Simulation summary

| compound | space group | case | functional | density of states within about 0.4 eV of the Fermi energy [states/eV per atom] |
|---|---|---|---|---|
| TaWGeSi3 | Amm2 | Sb substituting for Si (next to 5 Si, 2 Ta and 3 W), 1 in 18 | PBE | 0.264 |
| BiSb3 | R3m | Ga substituting for Sb (next to 6 Sb), 1 in 21 | PBE | 0.272 |